thermal ALD of rhodium on Rh(211) with [RhCl(PF3)2]2 as the precursor and B2H6 as the co-reactant, doses: 10 Pa for 2 s then 100 Pa for 10 s, with 5 s purges by a mean-field microkinetic model on RPBE//rev-vdW-DF2 (worse than guessing on published processes) (remark: this model missed its lab check; every site acts as a step edge in the model; saturation is unsure, as dense layers rebuild the surface; unlimited, CVD-like growth from an endless supply of gas) => net Rh deposition per ALD cycle at 400 °C 97 atoms/nm²